DFT-PBEsol gives an Ag-on-Mo substitution in MoP₂ [Cmc2₁] (25% Ag substitution) a density of states within about 0.4 eV of the Fermi level of 0.327 states/eV per atom.